Simulation summary

r2SCAN run on Mn3Co4Ge in I4/mmm finished: misfit strain for the best symmetry-preserving match to MgO(001) = 4.7 %, smallest commensurate supercell area on MgO(001) with strain ≤ 2% = 71 Å², misfit strain for the best simple symmetry-preserving match to MgO(001) = 4.7 %, misfit strain for the best simple lattice match to MgO(001) = 4.7 %